At the r2SCAN+rVV10 level, Cs3La3US8 (R-3m) shows an electron mass (in the ab plane) of 2.1 m_e.
At the r²SCAN level, RbPb (I41/acd) shows an electron mass (in the ab plane) of 0.37 m_e and an electron mass (along c) of 0.42 m_e.
According to r²SCAN, ZnGa3ON3 (P1) has an electron mass (at 20° from c) of 0.19 m_e, an electron mass (at 10° from the normal to the ac plane) of 0.20 m_e and an electron mass (at 22° from a) of 0.20 m_e.
According to r2SCAN+rVV10, KLiReBr6 (P-31c) has an electron mass (in the ab plane) of 7.2 m_e and an electron mass (along c) of 21 m_e.
At the r²SCAN level, Na2ScF5 (Cmcm) shows an electron mass (along a) of 1.9 m_e.
According to r2SCAN+rVV10, Rb2Te2 (P-62m) has an electron mass (in the ab plane) of 4.5 m_e and an electron mass (along c) of 0.098 m_e.
At the r2SCAN+rVV10 level, Li3NpPu2Te6 (C2/m) shows an electron mass (along b) of 7.7 m_e, an electron mass (along a) of 8.5 m_e and an electron mass (normal to the ab plane) of 26 m_e.
At the r²SCAN level, ordered PbZr0.5Ti0.5O3 (R3) shows an electron mass (in the ab plane) of 4.7 m_e and an electron mass (along c) of 3.2 m_e.
According to r²SCAN, BiSc2NbO8 (Cmmm) has an electron mass (along c) of 0.38 m_e, an electron mass (along a) of 0.39 m_e and an electron mass (along b) of 2.5 m_e.
According to r2SCAN+rVV10, KHgAsCl6 (P312) has an electron mass (in the ab plane) of 0.99 m_e and an electron mass (along c) of 1.1 m_e.
According to r2SCAN+U, BiCrUO6 (P-31c) has an electron mass (in the ab plane) of 27 m_e.
According to r2SCAN+rVV10, C12H8MnN8 (P21) has an electron mass (along b) of 16 m_e and an electron mass (at 8° from the normal to the bc plane) of 28 m_e.
At the r2SCAN+U level, K3Fe2O4 (Fdd2) shows an electron mass (along b) of 1.0 m_e, an electron mass (along a) of 1.1 m_e and an electron mass (along c) of 1.1 m_e.
At the r²SCAN level, K3AgPb2O6 (C2/m) shows an electron mass (at 6° from a) of 0.35 m_e, an electron mass (along b) of 0.38 m_e and an electron mass (at 6° from the normal to the ab plane) of 0.49 m_e.
At the r²SCAN level, Cu2CdGeSe4 (Pc) shows an electron mass (at 6° from the normal to the ab plane) of 0.055 m_e, an electron mass (along b) of 0.064 m_e and an electron mass (at 6° from a) of 0.071 m_e.
According to r2SCAN+rVV10, (C10H6)(C8H4N2) (P-1) has an electron mass (at 12° from [101]) of 3.4 m_e, an electron mass (at 12° from [110]) of 4.1 m_e and an electron mass (at 11° from [011]) of 49 m_e.
According to r²SCAN, ZnS (P3m1) has an electron mass (in the ab plane) of 0.21 m_e and an electron mass (along c) of 0.25 m_e. Experimentally, ZnS (wurtzite, P63mc) has an electron mass of 0.28 m_e (in the basal plane) and an electron mass of 0.28 m_e (along c).
According to r²SCAN, ordered Cs0.5Na0.5ClO3 (C2/c) has an electron mass (at 4° from the normal to the bc plane) of 1.8 m_e, an electron mass (along b) of 2.1 m_e and an electron mass (at 4° from c) of 3.0 m_e.
According to r2SCAN+rVV10, C9H12INO3 (P21) has an electron mass (along b) of 2.8 m_e and an electron mass (along a) of 12 m_e.
According to r2SCAN+rVV10, K2P3 (Fddd) has an electron mass (along a) of 0.45 m_e, an electron mass (along b) of 1.5 m_e and an electron mass (along c) of 4.8 m_e.
According to r2SCAN+rVV10, LiPd(IO3)4 (P-1) has an electron mass (at 23° from [110]) of 2.6 m_e, an electron mass (at 24° from [1−11]) of 4.3 m_e and an electron mass (at 19° from [10−1]) of 10 m_e.
At the r²SCAN level, KBa2Al2F11 (I4/mmm) shows an electron mass (in the ab plane) of 0.63 m_e and an electron mass (along c) of 0.59 m_e.
According to r2SCAN+rVV10, C15H12O4 (P21) has an electron mass (along b) of 4.7 m_e.
At the r²SCAN level, Tl2PaNpO6 (I4/mmm) shows an electron mass (in the ab plane) of 12 m_e.
At the r2SCAN+rVV10 level, Na2LaScTe4 (P2/m) shows an electron mass (along b) of 0.50 m_e, an electron mass (normal to the bc plane) of 0.66 m_e and an electron mass (along c) of 1.2 m_e.
According to r2SCAN+rVV10, Tl2GeI2Cl2 (I4/mmm) has an electron mass (in the ab plane) of 0.21 m_e and an electron mass (along c) of 4.8 m_e.
According to r²SCAN, AcAg2BS4 (I222) has an electron mass (along c) of 0.41 m_e, an electron mass (along a) of 0.67 m_e and an electron mass (along b) of 0.77 m_e.
At the r2SCAN+rVV10 level, NaLa2InSe4 (P2/m) shows an electron mass (at 3° from [10−1]) of 0.73 m_e, an electron mass (along b) of 0.75 m_e and an electron mass (at 2° from [101]) of 0.86 m_e.
At the r²SCAN level, NaNb3O8 (Pmmn) shows an electron mass (along a) of 0.60 m_e and an electron mass (along b) of 0.96 m_e.
At the r²SCAN level, K2AgIn3F12 (R-3m) shows an electron mass (in the ab plane) of 0.59 m_e and an electron mass (along c) of 0.63 m_e.
At the r²SCAN level, Ca4GeN4 (P21/c) shows an electron mass (at 12° from c) of 0.35 m_e, an electron mass (along b) of 0.43 m_e and an electron mass (at 12° from the normal to the bc plane) of 0.48 m_e.
At the r2SCAN+rVV10 level, C10H8Ag3ClN2O4S2 (C2/c) shows an electron mass (along b) of 2.5 m_e, an electron mass (at 8° from c) of 3.0 m_e and an electron mass (at 8° from the normal to the bc plane) of 12 m_e.